First-principles data

When FePd2Se2 in Ibam (-1.6% uniaxial strain along [010]) is calculated with GGA-PBEsol, the longest Fe bond length in the first coordination shell is 2.802 Å and the mean transverse strain ε_trans is 0.513 %. When CoNiFe₆ in No. 65 is calculated with r²SCAN, the longest Fe bond length in the first coordination shell is 2.488 Å.